We ran DFT-r2SCAN on Ni₂GaBi₂ (P-3m1, trigonal) and found that its shear modulus μ is 16 GPa and its tensile modulus is 42 GPa.

When LiPaO₃ (Pm-3m, cubic) is calculated with DFT-r2SCAN, the shear modulus μ is 56 GPa and the tensile modulus is 149 GPa.